formula  functional  remark  result
Mo_W–H_ad complex in free-standing monolayer 2H-WS<sub>2</sub>  rev-vdW-DF2  a lower bound, as the guest's own compounds aren't counted; not checked against measurements  neutral-state formation energy ΔH<sub>f</sub> (W-rich limit, Mo in equilibrium with bcc Mo and H with H<sub>2</sub> gas) 1.50 eV; neutral-state formation energy ΔH<sub>f</sub> (S-rich limit, Mo in equilibrium with bcc Mo and H with H<sub>2</sub> gas) -0.99 eV
vanadium on Mo's site in free-standing monolayer MoS2 (2H) under 2% biaxial compression  HSE06 hybrid DFT  a hybrid suits the metal reservoir poorly; not checked against measurements  zero-charge formation energy from bcc V and bcc Mo metals 0.29 eV
intralayer Pt interstitial in free-standing monolayer 2H-WSe<sub>2</sub>  HSE06 hybrid DFT  the same atoms are lower as another defect; a hybrid suits the metal reservoir poorly; not checked against measurements  uncharged-defect formation energy (μ_Pt from bulk fcc Pt) 4.30 eV